Computed values

According to DFT-HSE06, a neutral carbon antisite on the bismuth site in BiCLa₂Mg (P4/mmm) (40-atom cell, from the pure elements) (remark: doubtful: it includes the strain energy of another functional's geometry) has a defect formation enthalpy ΔH_f of 5.31 eV.